Calculated properties

In2GaP2Bi (space group P3m1), Sn substitutional on Bi (Sn_Bi), 1 in 4
functional: GGA-PBEsol
remark: doubtful
substitution energy: -0.12 eV

Fe-Co-Pt-Ni compound FeCo3PtNi3 (space group P-4m2), Cu substitutional on Co (Cu_Co) (next to 4 Co, 4 Ni and 4 Pt), 1 in 12
functional: SevenNet-l3i5 (machine-learned potential)
substitution energy: -0.04 eV

Cu2SeBr (space group R3m), S substituting for Br, 1 in 7
functional: PET-OMAD-S (machine-learned potential)
substitution energy: 0.17 eV

Bi3SbTe6 (space group Cm), Br substitutional on Te (Br_Te) (site 3 of 6), 1 in 18
functional: PBE+D3(BJ)
substitution energy: -0.44 eV

TaMoN2 (tantalum molybdenum nitride) (space group P-3m1), vanadium substitutional on Mo (site 1 of 2), 1 in 8
functional: GGA-PBE
substitution energy: -1.13 eV

Li2ZnGe (space group F-43m), In substituting for Zn, 1 in 8
functional: r²SCAN
remark: doubtful: it includes the strain energy of another functional's geometry
substitution energy: 1.31 eV

TiPb2S6 (titanium lead sulfide) (space group P-3m1), Al substitutional on Pb (Al_Pb), 1 in 8
functional: PET-OMat-S+D3(BJ) (machine-learned potential)
substitution energy: -2.06 eV

Li2TaNbO6 (lithium tantalum niobium oxide) (space group R3), Pb substitutional on Li (Pb_Li) (site 1 of 2), 1 in 8
functional: PET-OMat-S (machine-learned potential)
substitution energy: 3.67 eV